Simulation summary

According to HSE06, S at the Se position in Ni₃MnSe₄ in P4̄3m (substituted fraction x = 1/16) (remark: doubtful: the average over energy may be far from the value at the Fermi level itself, and can even change the other way) has an electronic DOS in a window of about ±0.4 eV centered on the Fermi energy of 0.381 states/eV per atom. At the r2SCAN level, a neutral native Sc interstitial in Sc₅GeSe₅ in P1̄ (periodic cell with 33 atoms) shows an electronic DOS in a window of about ±0.4 eV centered on the Fermi energy of 0.352 states/eV per atom. At the r2SCAN level, Au8CuIn2 in Immm shows an electronic DOS in a window of about ±0.4 eV centered on the Fermi energy of 0.305 states/eV per atom. At the r2SCAN level, a neutral Ag vacancy (site 2 of 2) in VPd12Ag3 in P4/mmm (32-atom cell) shows an electronic DOS in a window of about ±0.4 eV centered on the Fermi energy of 0.969 states/eV per atom.